We ran DFT (PBEsol) on Hf2GeSiO8 in Cmm2, No. 35 and found that its volume is 10.5 Å³/atom.

We ran DFT (PBE) on NiCu3Al3 in Cm and found that its volume is 12.8 Å³/atom.

We ran PET-MAD-S 1.6 (machine-learned potential) on Cs2TlLaCl6 in Fm-3m, No. 225 and found that its volume is 39.1 Å³/atom.

We ran CHGNet 0.3.0 (machine-learned potential) on HfZrO4 in P-4m2 (at 8 GPa) and found that its volume is 11.0 Å³/atom.